4H-polytype SiC(0001) with every topmost Si atom bearing one OH, ordered monolayer of the aminosilane C10H12F5NSi (O-H* + R-SiMe2(NMe2) → O-SiMe2R* + HNMe2, R = pentafluorophenyl), 3.05 molecules per nm², 2 per cell
functional: BEEF-vdW on rev-vdW-DF2 geometries
remark: not checked against measurements; on the hexagonally stacked one of this polytype's two terraces
reaction energy per molecule (from the uncoated surface and the gas, negative if favourable): 0.88 eV

bare WC(0001), ending in W, ordered monolayer of the thiol C6H6S (R-SH → RS* + ½ H2, R = phenyl), 3.9 molecules per nm², 2 per cell
functional: BEEF-vdW on rev-vdW-DF2 geometries
remark: not checked against measurements; a ring has leant over, and binds through its carbons
reaction energy per molecule (from the uncoated surface and the gas, negative if favourable): -2.25 eV

bare TiN(100), ordered monolayer of the carboxylic acid C7H5F9O2 (R-COOH → RCOO* + ½ H2, R = 1H,1H,2H,2H-perfluorohexyl), 2.8 molecules per nm², 1 per cell
functional: optB88-vdW on rev-vdW-DF2 geometries
remark: not checked against measurements
reaction energy per molecule (from the uncoated surface and the gas, negative if favourable): -2.97 eV

clean β-Ga<sub>2</sub>O<sub>3</sub> (010) surface, ordered monolayer of the carboxylic acid C19H38O2 (R-COOH → RCOO* + H*, R = octadecyl, H* on a surface anion), 4.37 molecules per nm², 3 per cell
functional: optB88-vdW on rev-vdW-DF2 geometries
remark: not checked against measurements; the uncoated surface has a lower, rebuilt form
reaction energy per molecule (from the uncoated surface and the gas, negative if favourable): -4.52 eV

(111) face of bare palladium, ordered monolayer of the thiol C12H26S (R-SH → RS* + ½ H2, R = dodecyl), 4.36 molecules per nm², 2 per cell
functional: BEEF-vdW on rev-vdW-DF2 geometries
remark: not checked against measurements; r2SCAN+rVV10's magnetism here may be an artefact
reaction energy per molecule (from the uncoated surface and the gas, negative if favourable): -1.83 eV
work function of the uncoated surface: 5.47 eV

(111) face of bare aluminum, ordered monolayer of the thiol C11H22S (R-SH → RS* + ½ H2, R = undec-10-enyl), 4.15 molecules per nm², 2 per cell
functional: optB88-vdW on rev-vdW-DF2 geometries
remark: not checked against measurements; a thicker slab binds a little more weakly
reaction energy per molecule (from the uncoated surface and the gas, negative if favourable): -2.42 eV

(110) face of bare niobium, ordered monolayer of the thiol C12H26S (R-SH → RS* + ½ H2, R = dodecyl), 5.21 molecules per nm², 2 per cell
functional: optB88-vdW on rev-vdW-DF2 geometries
remark: not checked against measurements
reaction energy per molecule (from the uncoated surface and the gas, negative if favourable): -3.84 eV

clean (-111) surface of monoclinic ZrO<sub>2</sub>, ordered monolayer of the alcohol C8H18O (R-OH → RO* + H*, R = octyl, H* on a surface anion), 4.51 molecules per nm², 2 per cell
functional: r2SCAN+rVV10 on rev-vdW-DF2 geometries
remark: not checked against measurements; protons moved, so the layer isn't quite the equation's product
reaction energy per molecule (from the uncoated surface and the gas, negative if favourable): -1.97 eV

bare RuO2(110), ordered monolayer of the phosphonic acid C12H27O3P (R-PO(OH)2 → RPO3H* + H*, R = dodecyl, H* on a surface anion), 3.4 molecules per nm², 2 per cell
functional: rev-vdW-DF2
remark: not checked against measurements; r2SCAN+rVV10's magnetism here may be an artefact; a proton has passed between the heads, so the equation gives their average form; without spin, though the layer may be magnetic
reaction energy per molecule (from the uncoated surface and the gas, negative if favourable): -3.92 eV
reaction energy per area (from the uncoated surface and the gas, negative if favourable): -13.3 eV/nm²

hydroxylated rutile SnO2(110), with 4.7 terminal OH and 4.7 bridging OH per nm², ordered monolayer of the silanetriol C6H8O3Si (O-H* + R-Si(OH)3 → O-Si(OH)2R* + H2O, R = phenyl), 4.66 molecules per nm², 2 per cell
functional: rev-vdW-DF2
remark: not checked against measurements; sensitive to the slab's thickness; the silanes aren't cross-linked; includes a rearrangement of the surface
reaction energy per molecule (from the uncoated surface and the gas, negative if favourable): -0.43 eV
reaction energy per area (from the uncoated surface and the gas, negative if favourable): -2.0 eV/nm²

bare tetragonal SrTiO3(001), TiO2-ended, ordered monolayer of the carboxylic acid C13H26O2 (R-COOH → RCOO* + H*, R = dodecyl, H* on a surface anion), 3.3 molecules per nm², 1 per cell
functional: optB88-vdW on rev-vdW-DF2 geometries
remark: not checked against measurements
reaction energy per molecule (from the uncoated surface and the gas, negative if favourable): -3.62 eV

(110) face of bare copper, ordered monolayer of the phosphonic acid C8H19O3P (R-PO(OH)2 → RPO3H* + ½ H2, R = octyl), 3.19 molecules per nm², 2 per cell
functional: BEEF-vdW on rev-vdW-DF2 geometries
remark: not checked against measurements; a thicker slab binds a little more weakly
reaction energy per molecule (from the uncoated surface and the gas, negative if favourable): -1.80 eV